Simulation summary

At the HSE06 on r2SCAN geometries level, an O atom (bonded to 1 Ga and 3 Zn; 3.18 Å from the defect) at an O vacancy (charge 0; the missing O was bonded to 2 In and 2 Zn; nearest metals Zn at 1.6 Å, Zn at 1.7 Å, In at 2.0 Å, In at 2.3 Å and Ga at 3.3 Å) in In-Ga-Zn oxide (amorphous, 5:1:3 metal atomic ratio) (remark: such values missed their lab check; a learned potential made the glass; the structure isn't a minimum in HSE06) shows a ¹⁷O quadrupole coupling constant (C_Q) of 3.05 MHz.
According to HSE06 on r2SCAN geometries, an O atom (bonded to 2 In and 2 Zn; 2.92 Å from the defect) at an O vacancy holding one H (charge +1; as H on metal; the missing O was bonded to 1 In and 3 Zn; nearest metals Zn at 1.7 Å, Zn at 2.0 Å, Zn at 2.3 Å, In at 2.8 Å and In at 3.1 Å) in a-InZnO (In:Zn = 1:2) (remark: such values missed their lab check; a learned potential made the glass; includes a lasting rearrangement of the glass; the sign means little, as η is near 1) has a ¹⁷O quadrupole coupling constant (C_Q) of 2.98 MHz.
At the r2SCAN with semicore states level, an O atom (bonded to 3 Ga at 1.84 to 2.00 Å) in amorphous Ga2O3 (defect-free, quenched sample 7) (remark: such values missed their lab check; a learned potential made the glass) shows a ¹⁷O quadrupole coupling constant (C_Q) of 6.01 MHz.
According to r²SCAN, an O atom (bonded to 1 Ga and 2 Zn; 2.92 Å from the defect) at interstitial H (charge -1; as a hydroxyl; nearest metals Zn at 2.2 Å, Zn at 2.3 Å, Zn at 2.3 Å, Zn at 2.4 Å and Zn at 2.5 Å) in a-GaZnO (Ga:Zn = 1:5) (remark: such values missed their lab check; a learned potential made the glass; it may ionize in a larger cell; metals trap two of the electrons, and in HSE06 such forms are almost never as stable as charge +1) has a ¹⁷O quadrupole coupling constant (C_Q) of 4.91 MHz and a quadrupolar asymmetry parameter ηQ of 0.67.
At the LAK on r2SCAN geometries level, an O atom (bonded to 1 In, 1 Ga and 1 Zn; 2.47 Å from the defect) at an O vacancy with one H 2.7 Å away (charge -1; as H on metal; the missing O was bonded to 1 In and 2 Zn; the metals nearest to the vacant site are Zn at 1.2 Å, Zn at 1.8 Å, In at 2.3 Å, Ga at 2.9 Å and Ga at 2.9 Å) in amorphous InGaZnO4 (remark: such values missed their lab check; a learned potential made the glass; metals trap two of the electrons, and in HSE06 such forms are almost never as stable as charge +1) shows a ¹⁷O quadrupole coupling constant (C_Q) of 4.34 MHz.
According to HSE06 on r2SCAN geometries, an O atom (bonded to 1 In and 3 Zn; 3.34 Å from the defect) at an O vacancy (charge 0; the missing O was bonded to 2 In, 1 Ga and 1 Zn; nearest metals In at 1.7 Å, Zn at 1.9 Å, Ga at 2.1 Å, In at 2.7 Å and Zn at 3.7 Å) in In-Ga-Zn oxide (amorphous, 2:1:3 metal atomic ratio) (remark: such values missed their lab check; a learned potential made the glass) has a ¹⁷O quadrupole coupling constant (C_Q) of 1.68 MHz.
At the LAK on r2SCAN geometries level, an O atom (bonded to 1 Ga and 2 Zn; 3.53 Å from the defect) at an O vacancy (charge 0; the missing O was bonded to 2 Ga and 2 Zn; nearest metals Ga at 1.2 Å, Ga at 1.6 Å, Zn at 2.4 Å, Zn at 2.4 Å and Zn at 3.4 Å) in a-GaZnO (Ga:Zn = 1:1) (remark: such values missed their lab check; a learned potential made the glass) shows a ¹⁷O quadrupole coupling constant (C_Q) of 4.67 MHz.
At the LAK on r2SCAN geometries level, an O atom (bonded to 3 Ga; 2.83 Å from the defect) at an O vacancy holding one H (charge +1; as H on metal; the missing O was bonded to 1 In, 2 Ga and 1 Zn; nearest metals Ga at 1.8 Å, Zn at 2.1 Å, Ga at 2.3 Å, In at 2.4 Å and Ga at 3.5 Å) in amorphous In-Ga-Zn oxide (In:Ga:Zn = 1:4:1) (remark: such values missed their lab check; a learned potential made the glass) shows a ¹⁷O quadrupole coupling constant (C_Q) of 4.66 MHz.
At the LAK on r2SCAN geometries level, an O atom (bonded to 1 In and 2 Ga at 1.82 to 2.13 Å) (the 3rd highest in coupling of 3 such) in a-InGaO (In:Ga = 1:5) (melt-quench model no. 8, without defects) (remark: such values missed their lab check; a learned potential made the glass) shows a ¹⁷O quadrupole coupling constant (C_Q) of -4.83 MHz.
At the HSE06 on r2SCAN geometries level, an O atom (bonded to 3 In; 2.99 Å from the defect) at interstitial H (charge +1; as a hydroxyl; nearest metals In at 2.5 Å, Ga at 2.7 Å, In at 2.7 Å, In at 2.8 Å and Ga at 2.9 Å) in amorphous In-Ga oxide (In:Ga = 1:1) (remark: such values missed their lab check; a learned potential made the glass) shows a ¹⁷O quadrupole coupling constant (C_Q) of 4.67 MHz.
According to LAK on r2SCAN geometries, an O atom (bonded to 2 Ga and 1 Zn at 1.81 to 1.88 Å) in a-GaZnO (Ga:Zn = 2:1) (melt-quench model no. 5, without defects) (remark: such values missed their lab check; a learned potential made the glass) has a ¹⁷O quadrupole coupling constant (C_Q) of 3.76 MHz.
According to r2SCAN with semicore states, an O atom (bonded to 3 In at 2.08 to 2.13 Å) in In-Ga-Zn oxide (amorphous, 4:1:1 metal atomic ratio) (melt-quench model no. 7, without defects) (remark: such values missed their lab check; a learned potential made the glass) has a ¹⁷O quadrupole coupling constant (C_Q) of 5.86 MHz.